Formula & Symmetry & Functional & Minimum V–neighbor distance d$_{min}$ [angstrom] \\
\hline
lutetium vanadate & P2/c, monoclinic & PBEsol & 1.711 \\